First-principles data

At the DFT-r2SCAN level, AlSiTe [R-3m] shows a theoretical Eg of 1.33 eV. At the G0W0 with spin-orbit coupling level, LiAg7Cd4Si4Te8Se8 [P1] shows a theoretical Eg of 1.47 eV.